Computed values

Q: What does r2SCAN meta-GGA give for the (1-21) surface plane of triclinic Mg$_{11}$CdSb$_{6}$N$_{18}$ (No. 1)?
A: The surface energy is 1.50 J/m².

Q: What does r2SCAN meta-GGA give for tetragonal Ac$_{2}$O$_{3}$ (No. 122)?
A: The net moment is 0.00 μB per atom.

Q: What does r2SCAN meta-GGA give for orthorhombic ScMoGa$_{5}$Ge (No. 65)?
A: The volume is 15.9 Å³ per atom.

Q: What does r2SCAN meta-GGA give for triclinic K$_{8}$Zn$_{8}$Mo$_{12}$O$_{47}$(O$_{2}$) (No. 1)?
A: The calculated band gap is 3.52 eV.

Task: estimate the r2SCAN meta-GGA result for monoclinic Pb$_{7}$Hf$_{3}$O$_{20}$ (No. 13).
Answer: shear modulus 58 GPa and Young's modulus 154 GPa

Task: estimate the r2SCAN meta-GGA result for monoclinic CsCa$_{2}$Nb$_{3}$O$_{10}$ (No. 14).
Answer: volume 14.3 Å³ per atom

Task: estimate the r2SCAN meta-GGA result for the (0001) surface plane of rhombohedral Ta$_{2}$Te$_{3}$ (No. 166).
Answer: surface energy 0.03 J/m²

Q: What does r2SCAN meta-GGA give for cubic La$_{3}$In$_{5}$O$_{12}$ (No. 230)?
A: The bulk modulus is 131 GPa.

Task: estimate the HSE06 hybrid DFT result for tetragonal CsGa$_{3}$F$_{8}$ (No. 129).
Answer: calculated band gap 4.75 eV

Q: What does r2SCAN meta-GGA give for a hydrogen interstitial in cubic Ni$_{7}$CuSi$_{16}$ (No. 225)?
A: The change of the cell's net moment with one H atom added is 0.00 μB.

Task: estimate the r2SCAN meta-GGA result for orthorhombic Ba$_{6}$Ca$_{5}$Au$_{4}$Si$_{2}$ (No. 38) (non-spin-polarized).
Answer: energy of formation -0.51 eV per atom

Q: What does HSE06 hybrid DFT give for triclinic Ag$_{5}$CuV$_{2}$O$_{8}$ (No. 1)?
A: The calculated least direct gap is 2.27 eV and the calculated band gap with spin-orbit coupling is 1.88 eV.